DFT results

1. NdIrSi (P213, #198): DFT (r2SCAN) average Bader volume of Nd 20.1 Å^3, average Bader volume of Ir 29.6 Å^3, average Bader volume of Si 13.8 Å^3
2. Na3Ho2ErS6 (C2/m): DFT (r2SCAN) average Bader volume of Na 9.3 Å^3, average Bader volume of Ho 15.1 Å^3, average Bader volume of Er 14.7 Å^3, average Bader volume of S 32.4 Å^3
3. PtInF6 (P-1, #2): DFT (r2SCAN) average Bader volume of Pt 14.6 Å^3, average Bader volume of In 11.3 Å^3, average Bader volume of F 14.2 Å^3
4. Sr11P10 (Immm, #71): r2SCAN+rVV10 average Bader volume of Sr 19.8 Å^3, average Bader volume of P 33.6 Å^3
5. Sr2InSn6 (Immm, #71): DFT (r2SCAN) average Bader volume of Sr 20.4 Å^3, average Bader volume of In 31.4 Å^3, average Bader volume of Sn 35.2 Å^3
6. ScInSn (Cmcm): DFT (r2SCAN) average Bader volume of Sc 13.0 Å^3, average Bader volume of In 25.6 Å^3, average Bader volume of Sn 30.9 Å^3
7. CeAu4Cd2 (I4/mmm, #139): DFT (r2SCAN) average Bader volume of Ce 20.5 Å^3, average Bader volume of Au 22.5 Å^3, average Bader volume of Cd 16.5 Å^3
8. Ba2Ag(PO4)2 (C2/m, #12): DFT (r2SCAN) average Bader volume of Ag 20.2 Å^3, average Bader volume of Ba 24.8 Å^3, average Bader volume of P 2.9 Å^3, average Bader volume of O 16.3 Å^3
9. Ca6PdIn5 (Immm, #71): DFT (r2SCAN) average Bader volume of Ca 15.2 Å^3, average Bader volume of Pd 36.2 Å^3, average Bader volume of In 39.5 Å^3
10. Ba2CuO2Br (R-3m): r2SCAN+rVV10 average Bader volume of Ba 27.3 Å^3, average Bader volume of Cu 25.3 Å^3, average Bader volume of O 17.5 Å^3, average Bader volume of Br 39.3 Å^3
11. Sc2PdCuIn4 (Amm2): DFT (r2SCAN) average Bader volume of Sc 13.2 Å^3, average Bader volume of Pd 22.8 Å^3, average Bader volume of Cu 18.1 Å^3, average Bader volume of In 23.4 Å^3
12. MoCrCo2 (P4/mmm): DFT (r2SCAN) average Bader volume of Mo 14.2 Å^3, average Bader volume of Cr 10.4 Å^3, average Bader volume of Co 12.2 Å^3
13. C6H12O2 (P-1, #2): r2SCAN+rVV10 average Bader volume of C 8.2 Å^3, average Bader volume of H 6.8 Å^3, average Bader volume of O 15.5 Å^3
14. V4CrFe (P4/mmm, #123): DFT (r2SCAN) average Bader volume of V 11.8 Å^3, average Bader volume of Cr 13.7 Å^3, average Bader volume of Fe 14.7 Å^3
15. C18H10N2S2 (Pmn21, #31): r2SCAN+rVV10 average Bader volume of C 10.1 Å^3, average Bader volume of H 6.5 Å^3, average Bader volume of N 16.9 Å^3, average Bader volume of S 25.7 Å^3
16. PdGe2 (Fm-3m, #225): DFT (r2SCAN) average Bader volume of Pd 18.5 Å^3, average Bader volume of Ge 17.9 Å^3
17. AgSnSbSe3 (P21/m, #11): r2SCAN+rVV10 average Bader volume of Ag 19.0 Å^3, average Bader volume of Sn 24.3 Å^3, average Bader volume of Sb 22.8 Å^3, average Bader volume of Se 29.8 Å^3
18. Pd6Au5In (Cmmm, #65): DFT (r2SCAN) average Bader volume of Pd 15.5 Å^3, average Bader volume of Au 17.7 Å^3, average Bader volume of In 14.4 Å^3
19. RhSbS (Pca21, #29): DFT (r2SCAN) average Bader volume of Rh 16.9 Å^3, average Bader volume of Sb 20.1 Å^3, average Bader volume of S 18.9 Å^3
20. Sr3Ca5Mn8O21 (P1): r2SCAN+U average Bader volume of Sr 15.8 Å^3, average Bader volume of Ca 11.7 Å^3, average Bader volume of Mn 8.7 Å^3, average Bader volume of O 12.9 Å^3
21. Hf3ZrO8 (P1): DFT (r2SCAN) average Bader volume of Hf 9.8 Å^3, average Bader volume of Zr 9.9 Å^3, average Bader volume of O 11.9 Å^3
22. CoPtIrO6 (P-31c, #163): r2SCAN+U average Bader volume of Co 9.3 Å^3, average Bader volume of Pt 12.1 Å^3, average Bader volume of Ir 10.8 Å^3, average Bader volume of O 11.0 Å^3
23. CoRhIr2 (Cm, #8): DFT (r2SCAN) average Bader volume of Co 9.9 Å^3, average Bader volume of Rh 13.4 Å^3, average Bader volume of Ir 15.1 Å^3
24. Lu3CmS6 (P21/m): DFT (r2SCAN) average Bader volume of Lu 13.8 Å^3, average QTAIM atomic volume of Cm 19.0 Å^3, average Bader volume of S 27.2 Å^3